Calculations on tetragonal Ga<sub>3</sub>Al<sub>2</sub>As<sub>5</sub> (space group I-4m2) with PBEsol yield a V/N of 23 Å³ per atom.
With RS-DDH, we obtain for monoclinic PtSe<sub>2</sub>O<sub>8</sub> (space group C2/m) a theoretical E<sub>g</sub> of 4.4 eV.
With TPSS, we obtain for monoclinic Cu<sub>2</sub>MnSiSSe<sub>3</sub> (space group Cm) (on the lattice of Cu2CdSiSSe3) a magnetic moment of 0.6 μB per atom.
Calculations on rhombohedral B<sub>2</sub>AsSb (space group R3m) with HSE06 yield a theoretical E<sub>g</sub>^dir of 1.893 eV.